monoclinic ZrHfO$_4$ (#7), vacant Zr site paired with a F dopant on an O site, polar orthorhombic phase, Hf and Zr in alternate (001) planes, charge -1, on the O site with 2 Hf at 2.04 to 2.13 Å and 1 Zr at 2.17 Å, atom: F with 2 Hf at 2.06 to 2.13 Å and 3 O at 2.61 to 2.66 Å, part of the defect by r2SCAN ΔSCF (remark: such values missed their lab check, which had only other elements) -> F 1s binding energy minus that of fluorine substituting for oxygen in charge state +1 -1.05 eV, initial-state F 1s binding-energy shift with respect to the F_O defect with charge +1 -1.10 eV, core-hole screening contribution to the F 1s binding-energy shift with respect to substitutional F_O with charge +1 0.05 eV
clean α-Al$_2$O$_3$(0001), F atom (in F5Mo; bonded to Mo; one of 2 alike) of the adsorbed product of the step MoF6 → MoF5* + F*, coverage 0.73 per nm² by PBEsol ΔSCF on r2SCAN+rVV10 geometries (remark: not checked against measurements; the product may have lower forms; less sure, as electrons probably drifted into a level that the hole pulls down) -> F 1s binding energy minus that of F bonded to Mo in gaseous MoF$_6$ -3.46 eV
bare, unpassivated ($\bar{1}$11) surface of the monoclinic polymorph of ZrO$_2$, F atom (bonded to 2 Zr of the surface) of reacted ClF3 (split into ClF (on O and Zr) and 2 × F (on Zr)), coverage 0.75 per nm² by r2SCAN ΔSCF on r2SCAN+rVV10 geometries (remark: not checked against measurements; other products may be lower) -> F 1s CLS w.r.t. site-averaged Cl-bound F in ClF$_3$(g) -3.54 eV, initial-state part of the F 1s shift (relative to F bonded to Cl in gaseous ClF3, the mean over its unlike such atoms) -2.20 eV, final-state (screening) part of the F 1s shift (relative to F bonded to Cl in gaseous ClF3, the mean over its unlike such atoms) -1.34 eV
clean NiAl(110), F atom (in F3S; bonded to S; one of 3 alike) of reacted SF6 (split into F3S (on Ni) and 3 × F (on Al)), coverage 1.08 per nm² by PBEsol ΔSCF on r2SCAN+rVV10 geometries (remark: not checked against measurements; other products may be lower) -> F 1s XPS chemical shift referenced to F bonded to S in the free SF$_6$ molecule after addition of the adsorbate-free surface's work function -3.74 eV
α-cristobalite SiO2(101) with 4.9 Si-CH3 per nm², F atom (bonded to Si of the surface) of reacted ClF3 (split into ClF (with no bond to the surface), CH3F (with CH3 from the slab, with no bond to the surface) and F (on Si)), coverage 0.61 per nm² by r2SCAN ΔSCF on r2SCAN+rVV10 geometries (remark: not checked against measurements; other products may be lower) -> F 1s CLS w.r.t. site-averaged Cl-bound F in ClF$_3$(g) -1.33 eV, initial-state part of the F 1s shift (relative to F bonded to Cl in gaseous ClF3, the mean over its unlike such atoms) -1.16 eV, final-state (screening) part of the F 1s shift (relative to F bonded to Cl in gaseous ClF3, the mean over its unlike such atoms) -0.17 eV
hydroxylated anatase TiO$_2$(001) surface (4.7 terminal OH/nm²), F atom (in C2F3O2; bonded to C; one of 3 alike) of the adsorbed product of the step OH* + CF3COOH → O2CCF3* + H2O, coverage 0.78 per nm² by PBEsol ΔSCF on r2SCAN+rVV10 geometries (remark: not checked against measurements; the real surface's full reconstruction is left out; the product may have lower forms) -> F 1s binding energy minus that of F bonded to C in gaseous CF$_3$COOH -1.24 eV
(0001) face of beta-Si$_3$N$_4$ bearing 6.0 NH$_2$ and 6.0 NH species per square nanometre, F atom (bonded to Hf; accepting an H bond from N; one of 2 alike) of intact adsorbed HfF4, coverage 0.67 per nm² by r2SCAN ΔSCF on r2SCAN+rVV10 geometries (remark: not checked against measurements) -> F 1s binding energy minus that of F bonded to Hf in gaseous HfF$_4$ -3.79 eV, initial-state contribution to the F 1s core-level shift relative to F bonded to Hf in gas-phase HfF$_4$ -2.45 eV, core-hole screening part of the F 1s CLS relative to F bonded to Hf in an isolated HfF$_4$ molecule -1.34 eV
HfO$_2$($\bar{1}$11) (monoclinic, hydroxylated, 2.3 terminal OH nm⁻² + 2.3 bridging OH nm⁻²), F atom (bonded to H, and to Hf of the surface; donating an H bond to O) of intact adsorbed HF, coverage 0.76 per nm² by HSE06 ΔSCF on r2SCAN+rVV10 geometries (remark: not checked against measurements; at best metastable, as a reacted form is lower) -> F 1s binding energy minus that of F bonded to H in gaseous HF -2.63 eV
(2×2) phase of fcc-site O on Ir(111) at 1/4 ML coverage, F atom (bonded to Ir of the surface) of reacted CF (split into CO (with O from the slab, on Ir) and F (on Ir)), coverage 0.98 per nm² by RPBE ΔSCF on r2SCAN+rVV10 geometries (remark: not checked against measurements; other products may be lower) -> F 1s XPS chemical shift referenced to F bonded to H in the free HF molecule after addition of the adsorbate-free surface's work function -6.96 eV
clean MgO(100), F atom (bonded to Si, and to Mg of the surface; one of 4 alike) of intact adsorbed SiF4, coverage 0.71 per nm² by PBEsol ΔSCF on r2SCAN+rVV10 geometries (remark: not checked against measurements) -> F 1s binding energy minus that of F bonded to Si in gaseous SiF$_4$ -3.35 eV
bixbyite In2O3 (Ia-3), F on O's site next to interstitial F, charge 0, atom: F with 3 In at 2.11 to 2.27 Å, 1 F at 2.38 Å and 2 O at 2.63 to 2.70 Å, part of the defect by r2SCAN ΔSCF (remark: such values missed their lab check, which had only other elements) -> F 1s binding energy minus that of fluorine substituting for oxygen in charge state +1 -0.74 eV, initial-state F 1s binding-energy shift with respect to the F_O defect with charge +1 -0.95 eV, core-hole screening contribution to the F 1s binding-energy shift with respect to substitutional F_O with charge +1 0.21 eV
Si(100)-(2×1), with one OH and one H on each dimer, and every OH on the same side of the row, F atom (bonded to Hf; one of 4 alike) of intact adsorbed HfF4, coverage 0.85 per nm² by HSE06 ΔSCF on r2SCAN+rVV10 geometries (remark: not checked against measurements) -> F 1s binding energy minus that of F bonded to Hf in gaseous HfF$_4$ -3.22 eV
adsorbate-free Co (0001) facet, F atom (in F5Mo; bonded to Mo, and to Co of the surface; F-Mo 2.04 Å, F-surface Co 2.02 Å; one of 2 alike) of reacted MoF6 (split into F5Mo (on Co) and F (on Co)), coverage 1.19 per nm² by r2SCAN ΔSCF on r2SCAN+rVV10 geometries (remark: not checked against measurements; other products may be lower) -> F 1s XPS chemical shift referenced to F bonded to Mo in the free MoF$_6$ molecule after addition of the adsorbate-free surface's work function -4.68 eV, initial-state term of ΔE$_B$(F 1s) relative to F attached to Mo in MoF$_6$ gas, after adding the work function Φ of the adsorbate-free surface -1.86 eV, final-state term of ΔBE(F 1s) vs. F bonded to Mo in gas-phase MoF$_6$, after adding the work function Φ of the adsorbate-free surface -2.82 eV
H/Si$_{0.5}$Ge$_{0.5}$(100)-(2×1) with two H per dimer, one on each atom, F atom (in CF2; bonded to C; one of 2 alike) of reacted CF2 (inserted into a surface Ge-Si bond), coverage 0.82 per nm² by r2SCAN ΔSCF on r2SCAN+rVV10 geometries (remark: not checked against measurements; one random arrangement of the alloy; other products may be lower) -> F 1s binding energy minus that of F bonded to C in gaseous CF$_2$ -4.76 eV, initial-state contribution to the F 1s core-level shift relative to F bonded to C in gas-phase CF$_2$ -1.94 eV, core-hole screening part of the F 1s CLS relative to F bonded to C in an isolated CF$_2$ molecule -2.82 eV
clean RuAl(110), F atom (bonded to W, and to Ru of the surface) of intact adsorbed WF6, coverage 1.00 per nm² by PBEsol ΔSCF on r2SCAN+rVV10 geometries (remark: not checked against measurements; partly dissociated, with a bond stretched by over 18%; at best metastable, as a reacted form is lower) -> F 1s XPS chemical shift referenced to F bonded to W in the free WF$_6$ molecule after addition of the adsorbate-free surface's work function -3.89 eV
TaN(100) (cubic, clean, distorted), F atom (in C4F6; bonded to C, and to Ta of the surface; one of 2 alike) of reacted octafluorocyclobutane (split into C4F6 (on Ta) and 2 × F (on Ta)), coverage 0.65 per nm² by RPBE ΔSCF on r2SCAN+rVV10 geometries (remark: not checked against measurements; the thin slab distorts; the surface is metastable, as it has a lower form; the slab is probably too thin, so it may be 0.4 eV off; other products may be lower) -> F 1s XPS chemical shift referenced to F bonded to C in the free C$_4$F$_8$ molecule after addition of the adsorbate-free surface's work function -3.10 eV
Ru(0001), with a full layer of H in fcc hollows, F atom (in HF, which has no bond to the surface; bonded to H) of reacted atomic F (turned into HF (with H from the slab, with no bond to the surface)), coverage 0.99 per nm² by RPBE ΔSCF on r2SCAN+rVV10 geometries (remark: not checked against measurements; other products may be lower; a charge-transfer final state, so the main line may lie higher) -> F 1s XPS chemical shift referenced to F bonded to H in the free HF molecule after addition of the adsorbate-free surface's work function -4.55 eV
adsorbate-free Rh (111) facet, F atom (bonded to S, and to Rh of the surface; one of 2 alike) of intact adsorbed SF4, coverage 1.01 per nm² by PBEsol ΔSCF on r2SCAN+rVV10 geometries (remark: not checked against measurements) -> shift in fluorine 1s binding energy, referred to the vacuum level by adding the adsorbate-free surface's work function, from that of S-bonded F lying 1.66 Å from its heavy neighbor in SF$_4$ vapor -3.58 eV
monoclinic ZnGaInO$_4$ (#10), F at an interstitial site paired with an Al dopant on a Ga site, Ga and Zn ordered in rows, charge -1, atom: F with 1 Al at 1.82 Å, 2 Zn at 2.00 Å and 2 O at 2.27 Å, part of the defect by r2SCAN ΔSCF (remark: such values missed their lab check, which had only other elements) -> F 1s binding energy minus that of fluorine substituting for oxygen in charge state +1 -1.82 eV, initial-state F 1s binding-energy shift with respect to the F_O defect with charge +1 -2.43 eV, core-hole screening contribution to the F 1s binding-energy shift with respect to substitutional F_O with charge +1 0.61 eV
4H-SiC(0001), with one OH on each top Si atom, F atom (bonded to Si of the surface; accepting an H bond from O) of reacted F2 (split into F (on Si) and HF (with H from the slab, with no bond to the surface)), coverage 1.02 per nm² by PBEsol ΔSCF on r2SCAN+rVV10 geometries (remark: not checked against measurements; an idealized termination; other products may be lower) -> ΔBE(F 1s) vs. F bonded to F in F$_2$(g) -6.04 eV
2H-MoS$_2$ (#194), O dopant on a S site paired with a F dopant on a S site, 2H polytype, at the measured lattice, charge +1, atom: F with 3 Mo at 2.21 to 2.22 Å and 1 O at 2.38 Å, part of the defect by r2SCAN ΔSCF (remark: such values missed their lab check, which had only other elements) -> F 1s binding energy minus that of fluorine substituting for sulfur in charge state -1 2.45 eV, initial-state F 1s binding-energy shift with respect to the F_S defect with charge -1 2.31 eV, core-hole screening contribution to the F 1s binding-energy shift with respect to substitutional F_S with charge -1 0.14 eV
(111) face of TiN with a full O adlayer, one-third H-capped, occupying the positions of the missing next N layer, F atom (in C4HF5, which has no bond to the surface; bonded to C; F-C 1.32 Å; one of 4 alike) of reacted hexafluorobutadiene (split into C4HF5 (with H from the slab, with no bond to the surface) and HF (with H from the slab, with no bond to the surface)), coverage 1.08 per nm² by PBEsol ΔSCF on r2SCAN+rVV10 geometries (remark: not checked against measurements; an idealized termination; other products may be lower) -> shift in fluorine 1s binding energy, referred to the vacuum level by adding the adsorbate-free surface's work function, from that of C-bonded F lying 1.31 Å from its heavy neighbor in C$_4$F$_6$ vapor -3.62 eV
clean NiSi(010) surface (indexed in Pnma with b as the shortest axis), F atom (bonded to W, and to Si of the surface; F-W 2.25 Å, F-surface Si 1.68 Å) of intact adsorbed WF6, coverage 0.89 per nm² by RPBE ΔSCF on r2SCAN+rVV10 geometries (remark: not checked against measurements; the thin slab distorts; the surface is metastable, as it has a lower form; partly dissociated, with a bond stretched by over 18%; at best metastable, as a reacted form is lower) -> F 1s XPS chemical shift referenced to F bonded to W in the free WF$_6$ molecule after addition of the adsorbate-free surface's work function -2.71 eV
β-Ga$_2$O$_3$, vacant O site paired with a F dopant on an O site, charge +1, on the O site with 3 Ga at 1.84 to 1.94 Å, atom: F with 3 Ga at 2.05 to 2.12 Å and 1 O at 2.62 Å, part of the defect by r2SCAN ΔSCF (remark: such values missed their lab check, which had only other elements) -> F 1s binding energy minus that of fluorine substituting for oxygen in charge state +1 -0.56 eV, initial-state F 1s binding-energy shift with respect to the F_O defect with charge +1 -0.41 eV, core-hole screening contribution to the F 1s binding-energy shift with respect to substitutional F_O with charge +1 -0.15 eV
hydroxylated wz-ZnO(0001) (5.6 μ-OH nm⁻²), F atom (in F5W; bonded to W, and to Zn of the surface) of the adsorbed product of the step O-H* + WF6 → O-WF5* + HF, coverage 0.92 per nm² by HSE06 ΔSCF on r2SCAN+rVV10 geometries (remark: not checked against measurements; the slab has an unscreened polarization field; the product may have lower forms) -> F 1s binding energy minus that of F bonded to W in gaseous WF$_6$ -5.86 eV
CaF2 (Fm-3m), O on F's site next to a vacancy of F, charge 0, atom: F with 4 Ca at 2.31 to 2.51 Å, 2.5 Å from the defect by HSE06 ΔSCF on r2SCAN geometries (remark: such values missed their lab check, which had only other elements) -> F 1s binding energy shift with respect to the pristine bulk 0.29 eV
AlN(0001) surface with 3/4 of the topmost Al atoms terminated by NH$_2$ and the remaining 1/4 by NH$_3$, F atom (no bond to the surface; accepting 3 H bonds from N) of reacted XeF2 (split into Xe (with no bond to the surface), F (with no bond to the surface) and F (on Al)), coverage 1.00 per nm² by HSE06 ΔSCF on r2SCAN+rVV10 geometries (remark: not checked against measurements; the slab has an unscreened polarization field; other products may be lower) -> F 1s binding energy minus that of F bonded to Xe in gaseous XeF$_2$ -5.21 eV